Compound & Space group & Theory & E_f [eV atom⁻¹] \\
\hline
Pt2Pd8Te & C2/m & r2SCAN & -0.11 \\
BaLaZn10 & Pmmm & r2SCAN & -0.27 \\
CuCs2Br4 & Pnma & r2SCAN+rVV10 & -1.38 \\
HgNaRbCl4 & P21/m & r2SCAN+rVV10 & -1.60 \\
MnTlLiI4 & I-4 & r2SCAN+U+rVV10 & -0.90 \\
Sn5Au3Sb & P2/m & r2SCAN & -0.10 \\
Tl3AgSe2O8 & P-3m1 & r2SCAN & -0.81 \\
Na2Lu(CO3)2F & C2/c & r2SCAN & -2.37 \\
SnCuYTe2Se & Cmcm & r2SCAN+rVV10 & -0.86 \\
C4H21NO6 & P21/m & r2SCAN+rVV10 & -0.67 \\
Ga4SnSb2Se & I-42m & r2SCAN+rVV10 & -0.23 \\
ThGd2P3 & Immm & r2SCAN & -1.80 \\
AlGa3La3 & C2/m & r2SCAN & -0.67 \\
Dy2Na3SbTe6 & C2/m & r2SCAN+rVV10 & -1.22 \\
Bi4Pd15Sb & P4/mmm & r2SCAN & -0.24 \\
Bi2RuZr6 & P-62m & r2SCAN & -0.45 \\